SevenNet-0 (machine-learned potential) predicts that BiNiO3 in R-3c, #167 has a lowest zone-centre optic mode frequency (negative when imaginary) of -115.5 cm⁻¹.

r²SCAN gives CaFeSb2 in P4/nmm, #129 a magnetic moment of 0.00 μB/atom.

HSE06 gives CdMgSe2 in Pmmn (on the lattice of PbMgSe2) (remark: doubtful) an absorption edge at α = 10 μm⁻¹ of 2.351 eV and a k at 589 nm of 0.369.

MACE-MPA-0 (machine-learned potential) predicts that Pd5Cu in P4/mmm, #123 has a ΔHf of -0.05 eV per atom.

r²SCAN+rVV10 predicts that Sn3Si5C8 in P3m1, #156 has a ΔHf of 0.67 eV per atom.

r²SCAN gives NiCuPTe2 in Cmc21 (on the lattice of PtCuPTe2) a nearest-neighbor distance averaged over all atoms of 2.517 angstrom and a mean bond length between the Ni site and its 6 nearest neighbours of 2.556 angstrom.

r²SCAN predicts that Al2PAs in P-3m1, #164 has a ΔHf of -0.36 eV per atom.

PBEsol gives PdFeOTe in Pmmn, #59 (90° spiral magnetic order) a nearest-neighbor distance averaged over all atoms of 2.328 angstrom.